First-principles data

K$_3$La$_3$S$_3$TeSe$_2$ [#8] by r2SCAN → ε(0) 12.3